## Ga-Zn-O in the amorphous phase (Ga:Zn at. ratio 2:1), O atom (neighbours Ga at 1.85 Å (which has 4 O), Ga at 1.87 Å (4 O), Ga at 1.97 Å (5 O)) (the lower in binding energy of 2 such), pristine, quenched model 3, 1 eV broadening, energies calibrated against the measured ZnO peak
r2SCAN with a full core hole results
remark: not checked against measurements; a learned potential made the glass
peak cross-section of the O K-edge absorption (1st of 2 peaks): 1.04 Mb
peak cross-section of the O K-edge absorption (2nd of 2 peaks): 1.11 Mb

## electron-impact ion-pair formation from gas-phase LaCl3(CO) producing LaCl3⁻ and CO⁺
B2GP-PLYP-D3(BJ)//ωB97X-D3(BJ) results
remark: not checked against measurements
thermochemical threshold energy at 0 K: 13.10 eV

## MgO (Fm-3m), Fe on Mg's site, charge 0, spin 2, about C2h symmetry, nucleus: Mg with 6 O at 2.06 to 2.11 Å, 4.21 Å from the atom with the most spin, mean of 4 alike
PBEsol on HSE06 geometries results
quadrupole coupling eQVzz/h of ²⁵Mg: -1.08 MHz
net spin on the atom (in its Voronoi cell): 0.005 electrons

## ordered AlSb0.5As0.5 (P-4m2), P interstitial (P_{i}), chemically ordered alloy
r2SCAN+rVV10 with HSE06 band edges results
remark: a lower state may be missing
highest stable charge: 1 e
lowest stable charge: -1 e

## bixbyite indium oxide, N–Zn defect pair (N_{O}–Zn_{In}), charge +1, spin 1/2, on the In site with 6 O at a mean 2.19 Å, about C1 symmetry, nucleus: In with 5 O at 2.12 to 2.24 Å and 1 N at 2.29 Å, 2.29 Å from the atom with the most spin
PBEsol on HSE06 geometries results
net spin on the atom (in its Voronoi cell): 0.000 electrons

## dissociation of adsorbed SiCl2SiCl3 to adsorbed SiCl3 and SiCl2 on Si-terminated HfSi(210) (lattice constants b < c < a)
r2SCAN+rVV10//rev-vdW-DF2 results
remark: the same calculation in rev-vdW-DF2 missed its lab check; the saddle is mainly another motion than the bond's breaking; further bonds break past the saddle
activation barrier from the adsorbed reactant: 1.13 eV

## bare β-Si3N4(0001), surface Si atom (bonded to 3 N, and to N of the adsorbate; 0.3 Å below the adsorbate-free surface's top heavy atom; one of 2 alike) beside intact adsorbed SiMe2(NMe2)2, coverage 0.67 per nm²
r2SCAN on r2SCAN+rVV10 geometries results
remark: the surface is metastable, as it has a lower form; at best metastable, as a reacted form is lower
Bader charge of Si (ground state): 3.02 e
Bader charge of Si (with the core hole, counting its charge): 2.87 e

## hafnium diboride (HfB2) (P6/mmm), AlB2-type phase, stretched in the [10-10] direction under uniaxial stress conditions
GGA-PBEsol results
remark: the same calculation in r2SCAN missed its lab check
ideal tensile strength (first peak of the true stress): 38.0 GPa

## tetragonal perovskite barium titanate, substitutional Au on the Ba site (Au_{Ba})
DD-RSH-CAM results
remark: the perfect host is probably unstable at 0 K; spin-orbit coupling matters here, and is left out; less sure for a partly filled d or f shell; this method missed its lab check
transition level above valence band (+1/-1): 2.28 eV
transition level below conduction band (+1/-1): 2.03 eV

## CCHCHCHCCC adsorbed on Al/Ru-terminated RuAl(110)
RPBE//rev-vdW-DF2 results
remark: the same calculation in rev-vdW-DF2 missed its lab check
formation energy (against CH4(g) and H2(g)): 10.12 eV

## amorphous In-Ga-Zn oxide (In:Ga:Zn = 1:1:2), O atom (bonded to 1 In, 1 Ga and 1 Zn; 3.42 Å from the defect) at an O vacancy holding one H (charge +1; as H on metal; the missing O was bonded to 1 Ga and 2 Zn; nearest metals Ga at 1.9 Å, Zn at 1.9 Å, Zn at 2.5 Å, Ga at 3.3 Å and Zn at 3.4 Å)
HSE06 on r2SCAN geometries results
remark: such values missed their lab check; a learned potential made the glass; the sign means little, as η is near 1
quadrupole coupling C_Q of ¹⁷O: 5.03 MHz

## ordered Hf0.5Zr0.5O2 (Pc), N–Y defect pair (N_{O}–Y_{Zr}), polar orthorhombic phase, Hf and Zr in alternate (001) planes, charge +2, at a 3-fold site of O, C1 symmetry, local vibrational mode: the only one
r2SCAN meta-GGA results
remark: the structure may be metastable in r2SCAN
share of the mode's kinetic energy (on the defect's N): 0.66
share of the mode's kinetic energy (on an O 1.46 Å from the defect's N): 0.19
share of the mode's kinetic energy (on an O 1.48 Å from the defect's N): 0.13

## amorphous 3:1:1 indium-gallium-zinc oxide, In atom (with a share of the trapped electrons; neighbours O at 2.09, 2.14 and 2.15 Å; nearest metal In at 2.89 Å; 2.1 Å from the defect) at an O vacancy holding one H (charge -1; as H on metal; the missing O was bonded to 4 In; nearest metals In at 2.1 Å, In at 2.1 Å, In at 2.5 Å, In at 2.6 Å and In at 2.8 Å)
r2SCAN ΔSCF results
remark: not checked against measurements; a learned potential made the glass; it may ionize in a larger cell; metals trap two of the electrons, and in HSE06 such forms are almost never as stable as charge +1; without the cell's charged background, about 0.2 eV higher per unit of positive charge
core-level In 3d binding-energy shift (relative to its element's mean in the defect-free film): -0.86 eV

## Re substituted at the Ta position in non-crystalline Ir45Ta55, mean of the per-site values
PBEsol on r2SCAN geometries results
remark: not checked against measurements; a learned potential made the glass; only 2 sites gave a value; sites were chosen for an easy hop of the host's atom
binding energy to a neighbouring Ta vacancy (positive if they attract): -0.84 eV
barrier to hop into a neighbouring Ta vacancy: 1.00 eV

## Nb/Re(0001) (single adatom)
r2SCAN+rVV10 results
distance to the nearest Re atom (at the easiest hop's saddle): 2.40 Å
height above the clean surface's outermost atom (at the easiest hop's saddle): 1.91 Å
Bader charge (at the easiest hop's saddle): 0.65 e
magnitude of its Hirshfeld spin moment (at the easiest hop's saddle): 0.27 μB

## amorphous Al2O3 with 7.2 F per nm², with adsorbed W(CO)6, molecular adsorption, coverage 0.90 nm⁻²
rev-vdW-DF2//r2SCAN+rVV10 results
remark: not checked against measurements; one small patch, and a learned potential made the glass; the surface is metastable, as it has a lower form
adsorption energy (negative if bound): -0.76 eV